We ran vdW-DF3-opt1 on KVBr₄Cl₂ [I4̄m2, No. 119] (remark: doubtful: the cell and its end members may not have kept one structure) and found that its formation energy referenced to the F4̄3m phases of KVCl₆ and KVBr₆ is -11.39 meV/atom. We ran PBEsol on HSE06 bands + SOC on ScAlN₂ [R3̄m, No. 166] (at p = 12 GPa) and found that its μn (⊥ c, T = 300 K) is 651.4 cm²/(V s), its isotropically averaged hole mobility (T = 300 K) is 427.2 cm²/(V s), its hole mobility perpendicular to the c axis at 300 K is 249.8 cm²/(V s) and its c-axis hole mobility at 300 K is 782.1 cm²/(V s).